Simulation summary

r²SCAN predicts that an O atom (bonded to 2 In and 2 Zn; 3.37 Å from the defect) at interstitial H (charge +1; as a hydroxyl; nearest metals Ga at 2.5 Å, In at 2.6 Å, In at 2.6 Å, In at 2.9 Å and In at 3.1 Å) in amorphous 5:1:3 indium-gallium-zinc oxide (remark: such values missed their lab check; a learned potential made the glass) has a ¹⁷O quadrupolar coupling constant C_Q of 2.50 MHz and an EFG asymmetry parameter η of 0.10.
r2SCAN+rVV10 on rescaled rev-vdW-DF2 geometries gives Nb_Mo in MoSi₂(112) (tetragonal, Si-terminated, site depth 1.1 Å) (remark: the same calculation in rev-vdW-DF2 missed its lab check on pure metals) a ΔE_sub (Nb from Nb(s), Mo to Mo(s)) of 0.02 eV and a segregation energy relative to the equivalent site 5.0 Å below the surface (negative if this site is favored) of -0.29 eV.